Ti(CH<sub>2</sub>) adsorbed on the Al-terminated Al<sub>3</sub>Ti(110) surface by rev-vdW-DF2 (remark: the program warned about an electronic state) -> shortest Ti(adsorbate)–Ti(surface) bond length 2.39 angstrom, closest Ti(ads)–Al(surf) contact 2.73 angstrom, closest C(ads)–Al(surf) contact 2.11 angstrom, Ti–C bond distance in the adsorbate 2.10 angstrom, Ti–H bond distance in the adsorbate 2.07 angstrom, r<sub>max</sub>(C–H), adsorbate-internal bonds 1.13 angstrom
ZrCp(NMe2)3 adsorbed on bare Co(0001), coverage 0.68 per nm², intact by vdW-DF2 (remark: the same calculation in r2SCAN+rVV10 missed its lab check) -> E<sub>slab</sub>+ads − E<sub>slab</sub> − E<sub>ads</sub>,free -0.61 eV
one Au atom on free-standing monolayer 1H-TaS2 with one Ta vacancy by RPBE on rev-vdW-DF2 geometries (remark: the same calculation in r2SCAN+rVV10 missed its lab check) -> −ΔE<sub>ads</sub> at the most stable site, relative to the free atom 3.68 eV, ΔE<sub>TS</sub> for atom permeation, referenced to the gas-phase atom -2.24 eV, energy of the lowest-energy site referenced to the adatom on the pristine sheet -2.75 eV, transition-state energy of through-layer migration, adatom on the pristine layer as reference -1.31 eV
β-Si<sub>3</sub>N<sub>4</sub>, (H<sub>i</sub> + P<sub>Si</sub>) complex, charge -2, C1 symmetry, local vibrational mode: the 2nd highest of 2, a bend or wag of H across its bond to N by DFT (r2SCAN) -> fraction of the mode's kinetic energy localized on the defect's H atom 0.62, squared amplitude of the normalised mass-weighted eigenvector on one N atom at a distance of 1.02 Å from the defect H 0.30, tilt of the defect H atom's oscillation direction away from the c-axis 84 °
F–Mg pair (neutral atoms, isolated), lowest electronic state found, positive if the Mg end is positive by scalar-relativistic r2SCAN (remark: the basis may hold a barely bound electron too tightly) -> dipole moment μ at an interatomic distance of 0.125 Å -0.29 D
gaseous Sn(nBu)Cl2⁺, cation of: butyldichlorotin by ωB97M-V//ωB97X-D3(BJ) -> ground-state spin multiplicity (2S + 1) 1
P–Nb pair (neutral atoms, isolated), lowest electronic state found, classical scattering by the repulsive part of the potential, by centre-of-mass energy by scalar-relativistic r2SCAN (remark: not checked against measurements) -> momentum-transport cross section for collisions at 100 eV 3.84 Å², momentum-transport cross section for collisions at 300 eV 2.32 Å², momentum-transport cross section for collisions at 1000 eV 1.13 Å², momentum-transport cross section for collisions at 3000 eV 0.541 Å²
8-formula-unit anatase TiO<sub>2</sub> supercell with 1 Si substituted for Ti, (101) film at -2% biaxial strain, space group Cm, the ideal anatase cell's axes by PBEsol on r2SCAN+rVV10 geometries (remark: this method missed its lab check) -> ε<sub>∞</sub>,aa 6.26, ε<sub>∞</sub> (E ∥ b) 6.48, optical-frequency dielectric constant for E ∥ c 5.97